We ran r2SCAN on Hf2ZrSr3O9 (#65) and found that its electron effective mass is 0.51 m_0.